DFT results

moly disilicide (space group I4/mmm), (110) stacking fault, with a shift of 1/4[1-11], under 3% compressive strain along the plane's normal, counting the work against that constant stress
functional: PBEsol on r2SCAN geometries
remark: the same calculation in r2SCAN missed its lab check
planar fault energy: 164 mJ/m²

aluminium nitride (space group P6$_3$mc), (0001) lamella of four cubic-stacked layers, both faces together
functional: DFT (r2SCAN)
remark: not checked against measurements
planar fault energy: 423 mJ/m²
unrelaxed fault energy: 453 mJ/m²

the I2 stacking fault on (0001) in a random hcp Ru0.667Ir0.333 alloy, without segregation
functional: PBEsol on r2SCAN geometries
remark: the same calculation in r2SCAN missed its lab check
fault energy γ: 411 mJ/m²

CdS (space group P63mc), inclusion of four cubically stacked layers on (0001), both faces together
functional: LDA on r2SCAN geometries
remark: not checked against measurements
planar fault energy: 9.3 mJ/m²

cadmium(II) selenide (space group F$\bar{4}$3m), intrinsic stacking fault (ISF) on (111)
functional: r2SCAN with an RPA correction
planar fault energy: -4.1 mJ/m²

titanium (space group P6$_3$/mmc), (10$\bar{1}$1) CTB
functional: RPBE on r2SCAN geometries
remark: not checked against measurements
planar fault energy: 132 mJ/m²

gallium(III) phosphide (space group P6$_3$mc), (0001) ESF
functional: HSE06 on r2SCAN geometries
remark: not checked against measurements
planar fault energy: -64.3 mJ/m²

indium(III) antimonide (space group F$\bar{4}$3m), intrinsic stacking fault (ISF) on (111)
functional: HSE06 on r2SCAN geometries
remark: the cell has little or no gap
planar fault energy: 31.6 mJ/m²

beryllia (space group P6$_3$mc), (0001) ESF
functional: LDA on r2SCAN geometries
remark: not checked against measurements
planar fault energy: 101 mJ/m²

TiAl (space group P4/mmm), superlattice intrinsic stacking fault on (111), with a shift of 1/6[11-2], under 2% compressive biaxial strain in the plane
functional: LDA on r2SCAN geometries
remark: the same calculation in r2SCAN missed its lab check
planar fault energy: 187 mJ/m²

cadmium(II) telluride (space group F$\bar{4}$3m), intrinsic stacking fault (ISF) on (111), under 2% tensile biaxial strain in the plane
functional: LDA on r2SCAN geometries
remark: not checked against measurements
planar fault energy: 17.9 mJ/m²

Ni$_3$Ga (space group Pm$\bar{3}$m), (111) CSF, with a shift of 1/6[11-2], after sliding sideways from the ideal structure
functional: RPBE on r2SCAN geometries
remark: the same calculation in r2SCAN missed its lab check
planar fault energy: 126 mJ/m²